Calculated properties

Crystal	System	Method	Remark	Result
gas-phase reaction Ge(NEt2)2 → Ge(NHEt)(NEt2) + C2H4	-	r2SCAN-D4//PBE0-D3(BJ)	not checked against measurements	one-step enthalpy of the transition state relative to the reactants at 298 K 254.6 kJ mol⁻¹
abstraction reaction ScBr3 + SiH3 → ScBr2 + SiH3Br in the gas phase	-	PBE0-D3(BJ)//ωB97X-D3(BJ)	the same calculation in ωB97M-V missed its lab check on activation energies; the saddle lies below the separated products	activation enthalpy at 298 K relative to the separated reactants on the doublet surface -40.4 kJ mol⁻¹
gas-phase reaction Ta(OEt)5 → Ta(OH)(OEt)4 + C2H4	-	CCSD(T)//PBE0-D3(BJ)	not checked against measurements	one-step enthalpy of the transition state relative to the reactants at 298 K 259.7 kJ mol⁻¹
the gas-phase reaction In(NEt2) → InH + EtN=CHMe	-	ωB97M-V//PBE0-D3(BJ)	not checked against measurements; the saddle lies below the separated products	one-step enthalpy of the transition state relative to the reactants at 298 K 118.9 kJ mol⁻¹; ΔG^‡ for one step at 298 K, 1 bar 115 kJ mol⁻¹; ΔG^‡ for one step at 500 K, 1 bar 113 kJ mol⁻¹; ΔG^‡ for one step at 700 K, 1 bar 110 kJ mol⁻¹
gas-phase reaction SiH3CH3 → CH4 + SiH2	-	r2SCAN+rVV10//PBE0-D3(BJ)	the same calculation in ωB97M-V missed its lab check on main-group barriers	Eyring activation enthalpy at 298 K (single step) 283.2 kJ mol⁻¹
gas-phase reaction Ru(cymene) + Si(OH)(NH2)3 → RuH(OSi(NH2)3)(cymene)	second reactant: a molecular model of a silanol on nitride; surface modeled: silicon nitride; cymene: p-cymene	PBE0-D3(BJ)//ωB97X-D3(BJ) (ωB97X-V for some structures)	not checked against measurements; another of the model's groups binds in the highest saddle, which may lie too low	activation enthalpy ΔH‡ at 298 K for the triplet pathway from isolated reactants -20.2 kJ mol⁻¹
gas-phase reaction Sn(NEt2)4 + H2O → Sn(NEt2)3(OH) + HNEt2	-	r2SCAN-D4//PBE0-D3(BJ)	not checked against measurements; the barrier from the reactants' complex may be much higher	apparent enthalpy barrier of the single step at 298 K, relative to infinitely separated reactants -13.2 kJ mol⁻¹
gas-phase reaction Sr(C5Me5)2 + NH3 → Sr(C5Me5)(NH2) + C5Me5H	-	ωB97M(2)//PBE0-D3(BJ)	not checked against measurements; the saddle lies below the separated products; the barrier from the reactants' complex may be much higher	apparent enthalpy barrier of the single step at 298 K, relative to infinitely separated reactants 62.8 kJ mol⁻¹